vdW-DF-C09 predicts that orthorhombic WVN$_{2}$ (Imm2) has a density of states within about 0.2 eV of the Fermi level of 0.503 states/eV per atom and a mean Fermi velocity of 4.027 10⁵ m/s.